DFT results

We ran r²SCAN on Co2STe (P-4m2, #115) and found that its ρ_calc is 6.577 g/cm³, its mean nearest-neighbour distance is 2.186 Å, its lattice parameter along the a axis is 3.874 Å, its unit cell dimension c is 4.670 Å and its mean distance d_avg of the 2 nearest atoms from the Co site is 2.085 Å.

When Cd2Hg2SSe3 (P3m1, #156) is calculated with LDA+SOC, the volume is 26.5 Å3/atom.

We ran WC on NiAs-type PtSn (P63/mmc) (+0.8% biaxial strain in the (11-20) plane) and found that its lowest Γ-point phonon frequency excluding acoustic modes (imaginary reported as negative) is 78.65 cm^-1.

We ran r2SCAN-L on CsRb2Ir3Te6 (Cm, #8) (remark: doubtful: it includes the strain energy of another functional's geometry) and found that its formation energy is -0.59 eV atom⁻¹.